Ba4Ti11O26 (P1) | DFT-HSE06 | calculated E_gap 4.46 eV
triclinic cesium lead vanadium bromide CsPb2VBr8 (P-1) | r2SCAN+U+rVV10 | electric field gradient Vzz at Cs -3.07 ×10²¹ V/m² | EFG asymmetry (Cs) 0.91 | abs(CQ) for Cs 0.255 MHz | highest zero-field quadrupole resonance frequency of the Cs nuclei 0.050 MHz | electric field gradient Vzz at Pb -9.24 ×10²¹ V/m² | EFG asymmetry (Pb) 0.33
monoclinic (VO)2(SeO3)2·5H2O (C2/c) | r2SCAN+U+rVV10 | electron DOS mass mde 14 m₀ | Nc at 300 K 1.3e+21 cm⁻³ | gap to the next-higher conduction band in the same spin channel 0.02 eV | hole effective mass 7.8 m₀ | hole DOS effective mass 9.1 m₀ | 300 K effective density of valence-band states NV 6.9e+20 cm⁻³
monoclinic Ag-Au-Zn compound Ag8AuZn2 (C2/m) | DFT-r2SCAN | stiffness coefficient c44 43.5 GPa | stiffness coefficient c55 18.4 GPa | stiffness coefficient c66 44.5 GPa | stiffness coefficient c15 -10.3 GPa | stiffness coefficient c25 0.2 GPa | stiffness coefficient c35 10.4 GPa
tetragonal Sr-Ga-Al-Sn compound Sr2Ga3Al4Sn (P-4m2) | DFT-r2SCAN | average Sr Bader charge 1.37 e | average Ga Bader charge -1.57 e | average Al Bader charge 0.84 e | average Sn Bader charge -1.40 e
orthorhombic Ca-Au-Zn-Ga compound CaAuZn2Ga (Imm2) | DFT-r2SCAN | DOS at EF with SOC 0.44 per eV per atom
monoclinic cesium rubidium osmium oxide Cs2Rb3OsO6 (C2/m) | r2SCAN shifted to the HSE06 gap | long-wavelength refractive index 2.24 | high-frequency dielectric constant ε∞ 5.00 | refractive index n (λ = 589 nm) 1.87 | Δn (long-wavelength limit) 0.162 | Δn(589 nm) 0.292 | photon energy hν at the 1 per micron onset of direct absorption 1.35 eV
tetragonal Zr2MnCoIr2Al2 (P-4m2) | DFT-r2SCAN | reflection dip wavelength λ_dip 660 nm | dip reflectance 42 %
monoclinic VSbS4 (C2/m) | r2SCAN+rVV10 | electric field gradient Vzz at V -7.29 ×10²¹ V/m² | EFG asymmetry (V) 0.36 | abs(CQ) for V 9.17 MHz | highest zero-field quadrupole resonance frequency of the V nuclei 1.94 MHz | electric field gradient Vzz at Sb -3.37 ×10²¹ V/m² | EFG asymmetry (Sb) 0.61
tetragonal Fe2Co2NiIrGa2 (P-4m2) | DFT-r2SCAN (remark: metallic, and in good metals electrons carry most of the heat) | K/μ 2.26 | longitudinal sound velocity vL 5.47 km/s | transverse speed of sound 2.89 km/s | average sound speed v_avg 3.23 km/s | Debye temp. 417 K | theoretical minimum κL 1.2 W/(m·K)
orthorhombic La-Ni-Ir compound La4NiIr3 (Pmm2) | DFT-r2SCAN | DOS at EF with SOC 0.46 per eV per atom | cohesive energy with SOC 5.53 eV per atom
SrAg2MnS4 (I-42m) | DFT-r2SCAN (remark: metallic, and in good metals electrons carry most of the heat) | K/μ 3.28 | longitudinal sound velocity vL 3.84 km/s | transverse speed of sound 1.79 km/s | average sound speed v_avg 2.01 km/s | Debye temp. 215 K | theoretical minimum κL 0.53 W/(m·K)
LiScTl2 (P4/mmm) | DFT-r2SCAN | ρλ product along the least favorable axis 18.1 ×10⁻¹⁶ Ω m²
Na3AmBr6 (R3) | r2SCAN+rVV10 | shortest Am–Br distance 2.86 angstrom | shortest Na–Br distance 2.89 angstrom
monoclinic rubidium potassium plutonium bromide Rb2KPuBr6 (P2_1/c) | r2SCAN+rVV10 | calculated min. direct gap 1.13 eV | calculated SOC-corrected band gap 0.89 eV
tetragonal indium gallium aluminum sulfide In2GaAlS4 (I-4) | r2SCAN+rVV10 | formation enthalpy -0.73 eV per atom